Simulation summary

hexagonal Mg$_2$CdBN$_3$ [P6$_3$/mmc] | optB86b-vdW | V/N 14 Å³/atom
YTiSi [P4/nmm] | OFR2 | V/N 20 Å³/atom
orthorhombic LiCuIn$_2$Te$_2$Se$_2$ [Fmm2] | PBE0-1/3 | V/N 28 Å³/atom
hexagonal cesium magnesium trichloride | DFT-PBEsol | V/N 28 Å³/atom
trigonal V$_2$SiMoC$_4$ [P3m1], (0001) in-plane biaxial strain of -1% | DFT-r2SCAN | V/N 11 Å³/atom
stannite Cu$_2$HgGeTe$_4$ | DFT-PBEsol | V/N 28 Å³/atom
Mg2Zn5STe6 [R3m] | PET-OMat-S (machine-learned potential) | V/N 29 Å³/atom
orthorhombic InSe (indium monoselenide) [Pnnm] | DFT-PBEsol (remark: doubtful: it relaxed to a cell whose proportions differ from the given one's by over 8%) | V/N 25 Å³/atom
trigonal Ga$_2$B$_4$As$_3$Sb$_3$ [P3m1], (0001) in-plane biaxial strain of +1% | DFT-r2SCAN | V/N 19 Å³/atom
tetragonal Au$_2$AgZn [P4mm] | DFT-PBEsol | V/N 16 Å³/atom
tetragonal La$_4$Zn$_2$O [I4/mmm] | HSE12s | V/N 27 Å³/atom
IrPt3Rh4 [R-3m], at 4.5 GPa | HSE03 | V/N 14 Å³/atom